Within HSE06, the (1 1 0) face of FeRhCoGa (space group F-43m) (6.2 Å slab) is found to have a calculated band gap of 0.00 eV.
The (10-10) face of Ca3PdGa3Ge2 (space group P-62m) (6.0 Å slab) was studied in HSE06, where its calculated band gap equals 0.00 eV.
The (100) surface of Ca2MgS3 (space group Immm) (11.6 Å film) was studied in HISS, where its calculated band gap equals 3.17 eV.
Al3Ga3S6Te2Se (space group Cm) was studied in BEEF-vdW, where its calculated band gap equals 0.24 eV.
Within HSE06, the (100) surface of Cs2RhF4Cl2 (space group I4/mmm) (6.9 Å film) is found to have a calculated band gap of 2.29 eV.
The (100) surface of BaZn2InSn (space group P4/nmm) (4.6 Å film) was studied in HSE06, where its calculated band gap equals 0.00 eV.
Within HSE06+D3, a 2D slab of Al2S2Se (space group C2/m) (N = 4 layers) is found to have a calculated band gap of 3.03 eV.
Within HSE06+D3, Hf4S5SeTe2 (space group Pm) is found to have a calculated band gap of 0.47 eV.
Within HSE06, the (0 1 0) face of Zr5FePt2 (space group Pbam) (10.3 Å slab) is found to have a calculated band gap of 0.00 eV.
The (1 1 0) face of MgHfPtZn (space group F-43m) (4.5 Å slab) was studied in HSE06, where its calculated band gap equals 0.00 eV.
The (1 0 0) face of Mg4Rh3Cu (space group I4/mmm) (6.6 Å slab) was studied in HISS, where its calculated band gap equals 0.00 eV.
Co2Pd3Ni4 (space group C2/m) was studied in HSE06, where its calculated band gap equals 0.00 eV.